LAK on r2SCAN geometries predicts that an O atom (bonded to 2 In and 1 Ga; 3.70 Å from the defect) at an O vacancy holding one H (charge +1; as H on metal; the missing O was bonded to 2 In and 2 Ga; nearest metals Ga at 1.9 Å, Ga at 2.4 Å, In at 2.4 Å, In at 2.8 Å and In at 3.4 Å) in amorphous In-Ga-Zn-O (In:Ga:Zn = 2:3:1) (remark: such values missed their lab check; a learned potential made the glass) has a ¹⁷O quadrupolar coupling constant C_Q of 6.21 MHz. HSE06 on r2SCAN geometries gives an O atom (bonded to 1 In and 3 Zn; 2.61 Å from the defect) at an O vacancy holding one H (charge +1; as H on metal; the missing O was bonded to 1 In and 3 Zn; nearest metals Zn at 1.9 Å, Zn at 2.0 Å, In at 2.3 Å, Zn at 2.6 Å and Zn at 3.4 Å) in amorphous In-Zn oxide (In:Zn = 1:2) (remark: such values missed their lab check; a learned potential made the glass) a ¹⁷O quadrupolar coupling constant C_Q of 1.98 MHz. LAK on r2SCAN geometries gives an O atom (bonded to 3 Ga; 3.81 Å from the defect) at interstitial H (charge -1; as a hydroxyl; nearest metals Ga at 2.4 Å, Ga at 2.5 Å, Ga at 2.5 Å, Ga at 2.7 Å and Ga at 2.8 Å) in amorphous In-Ga oxide (In:Ga = 1:5) (remark: such values missed their lab check; a learned potential made the glass; metals trap two of the electrons, and in HSE06 such forms are almost never as stable as charge +1) a ¹⁷O quadrupolar coupling constant C_Q of 4.33 MHz. LAK on r2SCAN geometries gives an O atom (bonded to 4 In; 3.56 Å from the defect) at an O vacancy holding one H (charge +1; as H on metal; the missing O was bonded to 3 In and 1 Ga; nearest metals In at 2.0 Å, In at 2.4 Å, Ga at 2.5 Å, In at 2.6 Å and In at 2.8 Å) in amorphous In-Ga oxide (In:Ga = 3:1) (remark: such values missed their lab check; a learned potential made the glass; includes a lasting rearrangement of the glass; the sign means little, as η is near 1) a ¹⁷O quadrupolar coupling constant C_Q of -1.90 MHz. LAK on r2SCAN geometries predicts that an O atom (bonded to 2 In, 1 Ga and 1 Zn; 2.75 Å from the defect) at interstitial H (charge -1; as H on metal; nearest metals In at 1.9 Å, In at 2.5 Å, In at 2.5 Å, Zn at 2.5 Å and Ga at 2.7 Å) in amorphous In-Ga-Zn-O (In:Ga:Zn = 2:1:3) (remark: such values missed their lab check; a learned potential made the glass; usually not the lowest form at this charge) has a ¹⁷O quadrupolar coupling constant C_Q of 2.06 MHz. HSE06 on r2SCAN geometries predicts that an O atom (bonded to 3 In and 1 Zn; 3.35 Å from the defect) at an O vacancy (charge 0; the missing O was bonded to 1 In and 2 Ga; nearest metals Ga at 1.5 Å, In at 1.9 Å, Ga at 2.2 Å, Ga at 3.4 Å and Ga at 3.5 Å) in amorphous In-Ga-Zn-O (In:Ga:Zn = 3:2:1) (remark: such values missed their lab check; a learned potential made the glass) has a ¹⁷O quadrupolar coupling constant C_Q of -2.42 MHz. LAK on r2SCAN geometries predicts that an O atom (bonded to 2 In and 1 Ga; 2.72 Å from the defect) at an O vacancy holding one H (charge -1; as H on metal; the missing O was bonded to 2 Ga; nearest metals Ga at 1.4 Å, Ga at 1.7 Å, Ga at 2.6 Å, In at 2.9 Å and In at 3.5 Å) in amorphous indium gallium oxide with an atomic In:Ga ratio of 1:2 (remark: such values missed their lab check; a learned potential made the glass; metals trap two of the electrons, and in HSE06 such forms are almost never as stable as charge +1) has a ¹⁷O quadrupolar coupling constant C_Q of 4.95 MHz. HSE06 on r2SCAN geometries predicts that an O atom (bonded to 2 In and 2 Zn; to 2 In and 1 Zn without the defect; 3.39 Å from the defect) at an O vacancy with one H 3.3 Å away (charge -1; as H on metal; the missing O was bonded to 3 In and 1 Zn; the metals nearest to the vacant site are In at 1.8 Å, In at 1.9 Å, In at 2.0 Å, In at 3.4 Å and In at 3.5 Å) in amorphous In-Zn oxide (In:Zn = 2:1) (remark: such values missed their lab check; a learned potential made the glass; metals trap two of the electrons, and in HSE06 such forms are almost never as stable as charge +1) has a ¹⁷O quadrupolar coupling constant C_Q of 2.80 MHz.